- reaction Pt(CH3)3(Cp)* → Pt(CH2)(CH3)2(Cp)* + H* on Si-terminated PtSi(011) (axes b < a < c) precovered with 2.5 H per nm², cell cross-section 1.58 nm^2: harmonic transition-state theory on r2SCAN+rVV10//rev-vdW-DF2 (remark: the same calculation in rev-vdW-DF2 missed its lab check on clean surfaces' barriers; any barrier to entering the layer is left out; may be too fast, as any rise to the separated fragments isn't counted) log10 of the probability of reaction per impinging gas molecule at 300 °C, provided the layer does not block it -5.8
- monoclinic gallium oxide, Li_Ga-Zr_Ga complex, charge +1, spin 1, on the Ga site with 4 O at a mean 1.84 Å and the Ga site with 6 O at a mean 2.00 Å, about C1 symmetry, nucleus: O with 1 Li at 1.95 Å and 2 Ga at 2.01 to 2.02 Å, with the most spin: PBEsol on HSE06 geometries a_iso(¹⁷O) -12.2 MHz, uniaxial hyperfine constant b of the oxygen-17 nucleus (A∥ = a + 2b) -48.1 MHz, quadrupolar coupling constant χ of oxygen-17 -9.07 MHz, atomic spin population (Voronoi partitioning) 0.691 electrons
- monoclinic hafnium oxide, Sc_Hf-Si_Hf complex, charge -2, spin 1/2, about C1 symmetry, nucleus: O with 3 Hf at 2.06 to 2.15 Å, 2.78 Å from the atom with the most spin: PBEsol on HSE06 geometries a_iso(¹⁷O) -26.9 MHz, uniaxial hyperfine constant b of the oxygen-17 nucleus (A∥ = a + 2b) -2.52 MHz, quadrupolar coupling constant χ of oxygen-17 -0.87 MHz, atomic spin population (Voronoi partitioning) 0.035 electrons
- a-GaZnO (Ga:Zn = 5:1), Ga atom (bonded to 6 O; 3.50 Å from the defect) at an O vacancy holding one H (charge +1; as H on metal; the missing O was bonded to 3 Ga; nearest metals Ga at 1.7 Å, Ga at 2.3 Å, Ga at 2.5 Å, Ga at 2.9 Å and Ga at 3.3 Å): HSE06 on r2SCAN geometries (remark: such values missed their lab check; a learned potential made the glass) C_Q(⁷¹Ga) 19.8 MHz
- antipolar orthorhombic (Pbca) Hf0.5Zr0.5O2 with La on 3.12% of the cation sites and F on 1.56% of the anion sites, stress-free, one quasi-random Zr16Hf15LaO63F cell: r2SCAN+rVV10 effective coordination number of oxygen 3.4, mean interatomic distance from O to its bonded neighbors 2.144 Å, effective coordination number of fluorine 2.6, mean interatomic distance from F to its bonded neighbors 2.221 Å
- TiSi (Pnma), randomly placed Ti atoms on Si sites, 12.0 per 100 lattice sites, or 24% of the Si sites, begun with parallel moments: LDA on PBEsol geometries (remark: the lattice partly rebuilt itself on relaxing; a cell changed shape, which a film might not allow; relaxed without spin) magnetic moment magnitude averaged over atoms 0.00 μB, maximum magnitude of the on-site magnetic moment 0.00 μB
- m-zirconia, Ru_Zr, charge -3, spin 1/2, about C1 symmetry, nucleus: Ru with 4 O at 1.98 to 2.13 Å and 2 Zr at 2.68 to 2.79 Å, part of the defect and with the most spin: DFT-HSE06 (remark: not checked against measurements; this charge is never the stable one) e²Qq/h for ¹⁰¹Ru 128 MHz, EFG asymmetry parameter η 0.50
- clean InP(110), N atom (in H3N2; bonded to 2 H and N, and to In of the surface) of the adsorbed product of the step N2H4 → NHNH2* + H* (N2H4 dissociates at a bond to H), areal coverage of 0.68 per square nanometer: HSE06 ΔSCF on r2SCAN+rVV10 geometries (remark: its lab check passed, but had no case like this; the product may have lower forms) N 1s core ionization energy (relative to the vacuum level of the surface with no adsorbate, calibrated using one experimental peak) 404.88 eV